BeZnTe<sub>2</sub> (P-4m2), gap: HSE06, wavelength: 589, thickness: 500
functional: r2SCAN with spin-orbit coupling, by independent particles and with the shift to HSE06's gap, at long wavelengths
long-wave refractive index by independent particles with spin-orbit coupling: 2.69
long-wave birefringence by independent particles with spin-orbit coupling: 0.019

Cd<sub>2</sub>TeSe (P-4m2), gap: G0W0, wavelength: 589, thickness: 500
functional: r2SCAN with spin-orbit coupling, by independent particles and with the shift to G0W0's gap, at long wavelengths
long-wave refractive index by independent particles with spin-orbit coupling: 2.55
long-wave birefringence by independent particles with spin-orbit coupling: 0.007

Ti<sub>3</sub>Pb<sub>2</sub>O<sub>8</sub> (C2/m), gap: HSE06, wavelength: 589, thickness: 500
functional: r2SCAN with spin-orbit coupling, by independent particles and with the shift to HSE06's gap, at long wavelengths
long-wave refractive index by independent particles with spin-orbit coupling: 2.32
long-wave birefringence by independent particles with spin-orbit coupling: 0.081

Bi2TeS2 (R3m), gap: HSE06, wavelength: 589, thickness: 500
functional: r2SCAN with spin-orbit coupling, by independent particles and with the shift to HSE06's gap, at long wavelengths
long-wave refractive index by independent particles with spin-orbit coupling: 4.57
long-wave birefringence by independent particles with spin-orbit coupling: 0.724

BaTe<sub>3</sub> (P-42<sub>1</sub>m), gap: HSE06, wavelength: 589, thickness: 500
functional: r2SCAN with spin-orbit coupling, by independent particles and with the shift to HSE06's gap, at long wavelengths
long-wave refractive index by independent particles with spin-orbit coupling: 3.24
long-wave birefringence by independent particles with spin-orbit coupling: 0.066